First-principles data

DFT-PBE gives Hf5ZrNi3Pt3Ge6 (Pmm2) (remark: doubtful: it includes the strain energy of another functional's geometry) an excess enthalpy over a mechanical mixture of P-4m2 Zr2NiPtGe2 and P-4m2 Hf2NiPtGe2 of -3.807 meV per atom.